{"compound": "LiAlH4", "space_group": "P2_12_12", "method": "DFT-r2SCAN", "remark": "the crystal is unstable", "energy to give off H2 [eV per molecule]": 0.09}